Formula	Space group	Method	D(E_F) [per eV per atom]
Si4Ti2W3	P2_1/c, #14	r2SCAN	0.58
Zr6Co5Cu	Immm	r2SCAN	0.55
Ga2MnRh	P4/mmm, #123	r2SCAN	0.45
Ca2NiZn4Ga3	P-4m2	r2SCAN	0.43
Al3Pd7	C2/m, #12	r2SCAN	0.29
Ag3GePd6	P2_1/m, #11	r2SCAN	0.38
ordered Ta0.4Nb0.6	Fmmm, #69	r2SCAN	1.34
Fe4Pd5Rh4	I4/m, #87	r2SCAN	0.67
Pd5Ta	Cmmm, #65	r2SCAN	0.47
CoGa2Sc6	P-62m, #189	r2SCAN	0.54
InMnS4Zn	Imma, #74	r2SCAN	0.16
RhIr	R-3m	r2SCAN	1.06
La3SbS2	Immm	r²SCAN+rVV10	0.47
MgMnS4V	Imm2, #44	r2SCAN	0.37
Au3CuGe4Sr2	P-4m2, #115	r2SCAN	0.35
CuGaHg2Se4	I-4, #82	r²SCAN+rVV10	0.004
Al11Nb4Ti9	Cmmm, #65	r2SCAN	0.52
CaLa3Pt8	R3m	r2SCAN	0.52
Cu3NbZn2	P4/mmm, #123	r2SCAN	0.41
MnPd6Au12	R-3	r2SCAN	0.27
Ba2PtSi	P21/m	r2SCAN	0.46
C2Sc3Sn2Ti	P3m1, #156	r2SCAN	0.40
Sr2NiAuAs2	P-6m2	r2SCAN	0.39
Au2Sc3Zn4	C2/m, #12	r2SCAN	0.47